HSE12 run on YPd3Au4 (I4/mmm), (100) surface plane, 8.1 Å thick layer (remark: doubtful: it includes the strain energy of another functional's geometry) finished: surface energy = 1.12 J/m²